{"formula": "N2 W1 Y1(221)", "sg": "P-1", "xc": "r²SCAN+rVV10", "remark": "perhaps lowered by a distortion", "specific surface energy [J/m2]": 1.5}
{"formula": "Al1 Mg1 Si1", "sg": "Pnma", "xc": "r2SCAN meta-GGA", "volume [Å³/atom]": 18}
{"formula": "ZrSeS", "sg": "P21/m", "case": "wavelength: 780, thickness: 2000, diameter: 20, bias: 3, gap: HSE06, bands: semilocal", "xc": "HSE06, with r²SCAN's spin-orbit correction", "computed photodiode band gap [eV]": 1.20}
{"formula": "La2ZnMnO6", "sg": "R-3", "case": "(11-23) surface", "xc": "r2SCAN meta-GGA", "specific surface energy [J/m2]": 1.4}
{"formula": "Ba2 O6 Pr1 Sb1", "sg": "R-3", "xc": "r²SCANh", "remark": "4f levels left out", "computed bandgap [eV]": 5.8}
{"formula": "Rb3TlO3", "sg": "P21/c", "xc": "r²SCAN+rVV10", "shear modulus of elasticity [GPa]": 10, "E [GPa]": 27}
{"formula": "cobalt diarsenide (CoAs2)", "sg": "P2_1/c", "observed": "density 7.479 g/cm³ (deformed marcasite, 299 K)", "xc": "r2SCAN meta-GGA", "density ρ [g/cm³]": 7.54, "atomization energy per atom [eV atom⁻¹]": 3.77}
{"formula": "wolframite-type magnesium tungstate", "sg": "P2/c", "case": "temperature: 300, grain: 20, mass of: Mg, mass: 114.8", "xc": "Boltzmann equation in r²SCAN, with Mg's mass set to 114.8", "average lattice thermal conductivity at 300 K for a grain size of 20 nm (BTE, r2SCAN, atomic mass of one element modified) [W/mK]": 3.41}
{"formula": "Cd7 Mg1 Te8(331)", "sg": "F-43m", "xc": "r²SCAN+rVV10", "specific surface energy [J/m2]": 0.5}
{"formula": "C1 Dy2 F2(0001)", "sg": "P-3m1", "xc": "r²SCAN+rVV10", "remark": "4f levels left out", "E_vac − E_VBM [eV]": 4.1}
{"formula": "Fe8Al3", "sg": "R-3m", "case": "(10-14) surface", "xc": "r2SCAN meta-GGA", "specific surface energy [J/m2]": 2.2}
{"formula": "O4 Y2", "sg": "C2/m", "xc": "Boltzmann equation in the hybrid HSE06", "off-diagonal fraction κ_OD/κ_L at 300 K from phonon Boltzmann transport at the HSE06 level [%]": 1.16, "max-to-min anisotropy ratio of the phonon thermal conductivity at 300 K from HSE06 BTE calculations": 1.18, "min. principal κ_L (300 K, BTE, HSE06) [W/mK]": 15.13, "average phonon linewidth-to-frequency ratio at 300 K from the Boltzmann transport equation with HSE06 [%]": 1.24, "average lattice thermal conductivity at 300 K (HSE06) [W/mK]": 16.9}